First-principles data

monoclinic AuCuS4 in P2/c was studied in DFT-r2SCAN, where its electron effective mass equals 0.44 m0.

Within DFT-r2SCAN, tetragonal SrAlCmO4 in I4mm is found to have an electron effective mass of 0.98 m0.

Within r2SCAN+U, tetragonal FeMoO6Ti in P42nm is found to have an electron effective mass of 1.90 m0.

K3Bi3US8 in R-3m was studied in r2SCAN+rVV10, where its electron effective mass equals 8.40 m0.

Within r2SCAN+rVV10, orthorhombic Ba5S4Se in Immm is found to have an electron effective mass of 0.45 m0.

monoclinic LaNaSe4Sr2 in P2/m was studied in r2SCAN+rVV10, where its electron effective mass equals 0.50 m0.

monoclinic Li3Se6V2Zr in C2/m was studied in DFT-r2SCAN, where its electron effective mass equals 23.00 m0.

Within DFT-r2SCAN, Ba2RhOF6 in Cc is found to have an electron effective mass of 1.40 m0.

Within DFT-r2SCAN, cubic strontium sulphide (SrS) in Pm-3m is found to have an electron effective mass of 0.45 m0.

Within DFT-r2SCAN, tetragonal Be2K2Na4O5 in P42/mnm is found to have an electron effective mass of 0.45 m0.

monoclinic C4H6N2O in C2/c was studied in r2SCAN+rVV10, where its electron effective mass equals 6.20 m0.

Within r2SCAN+rVV10, NaLaCdCl6 in P-31c is found to have an electron effective mass of 7.10 m0.